DFT results

Hf₂WN₃ [Immm, no. 71] by DFT-HSE06 (remark: without LO-TO splitting) -> highest zone-center phonon 569 cm-1